First-principles data

B replacing one Si atom near the interface of the SiO$_2$/Si(001) stack after H addition, 7.8 Å into the Si from interface 1 by DFT-HSE06 (remark: one site in one model; one charge is only metastable; the passivant doesn't stay bonded at the defect; this method missed its lab check) => transition level above valence band of Si (-1/-2) 1.46 eV
(V_O + F) complex near the interface of Al-doped HfO$_2$/SiO$_2$ on Si(001), 0.5 Å into the amorphous SiO2 from interface 2, the first interface of SiO2 with HfO2 by DFT-r2SCAN (remark: one site in one model; one charge is only metastable; includes a wider rearrangement of the stack; the same calculation in HSE06 missed its lab check) => transition level above valence band of Si (+1/0) 1.90 eV